| crystal | space group | method | computed band gap Eg [eV] |
|---|---|---|---|
| PbAl3(BO3)4 | R32 | DFT (r2SCAN) | 0.0 |
| cubic F6Fr2NaPb | No. 225 | hybrid DFT (HSE06) | 1.3 |
| tetragonal Fe2Si2Th | No. 139 | hybrid DFT (HSE06) | 0.0 |
| orthorhombic BaHfS3 | No. 62 | DFT (r2SCAN) | 1.2 |
| MnSeO4·H2O | C2/c | hybrid DFT (HSE06) | 3.9 |
| MnIn2TiO6 | R3 | hybrid DFT (HSE06) | 2.5 |
| triclinic AsCuO5Ru | No. 2 | hybrid DFT (HSE06) | 1.5 |
| trigonal AlIr2O6 | No. 150 | hybrid DFT (HSE06) | 0.0 |
| BiTa2O6F | Imma | hybrid DFT (HSE06) | 3.8 |
| tetragonal F5Li5NiO | No. 123 | hybrid DFT (HSE06) | 4.6 |
| tetragonal Cl7Rb3W | No. 127 | r2SCAN+U+rVV10 | 1.8 |
| SrLa3O4Se3 | Amm2 | DFT (r2SCAN) | 0.0 |
| monoclinic Pd2Se6V | No. 12 | hybrid DFT (HSE06) | 0.0 |
| K2Li2USe4 | C2/m | hybrid DFT (HSE06) | 2.3 |
| YPt2Sn | Cmcm | DFT (r2SCAN) | 0.0 |
| orthorhombic Ca3Li2N6 | No. 51 | hybrid DFT (HSE06) | 0.0 |